rev-vdW-DF2 gives the reaction CHOH* → CH* + OH* on Rh(100) a C-O separation at the saddle point for the dissociating bond of 1.88 Å, a rigid-slab imaginary frequency at the first-order saddle point, given as a positive number of 387 cm-1, a q$_{ads}$(TS), net Bader charge of -0.44 e and a zero-point energy correction to the forward activation energy of -0.06 eV.
HISS gives a V_N–Cl complex near the SiO$_2$/polar GaN interface (1.3 Å into the GaN from interface 1, the Ga face, (0001), of GaN against SiO2) (remark: one site in one model; the defect moves or rebonds away from this site; includes a wider rearrangement of the stack; its rebonding leaves an atom further out short of a bond; not checked against measurements) a chlorine binding energy (positive when bound, relative to the free atom) for a charge-conserving reaction at q = +2 of 2.61 eV.